Simulation summary

| Formula | Symmetry | System | Theory | Remark | Carbon-13 contact hyperfine coupling [MHz] | Dipolar part of the ¹³C hyperfine interaction, (A∥ − A_iso)/2 [MHz] | ∫(ρ↑ − ρ↓) dV over the atom's Voronoi cell [electrons] |
|---|---|---|---|---|---|---|---|
| 4H-SiC | P63mc | Cu on Si's site, 4H polytype, charge 0, spin 3/2, on the hexagonal site of Si, about C3v symmetry, nucleus: C with 4 Si at 1.88 to 1.90 Å, 4.77 Å from the atom with the most spin, mean of 3 alike | DD-PBE0 on HSE06 geometries | - | 3.17 | 1.12 | 0.029 |
| C | Fd-3m | As on C's site, charge 0, spin 1/2, about C3v symmetry, nucleus: C with 3 C at 1.52 Å and 1 As at 1.79 Å, 1.79 Å from the atom with the most spin | PBEsol on HSE06 geometries | the cell is far too small for this state | 73.4 | 1.69 | 0.026 |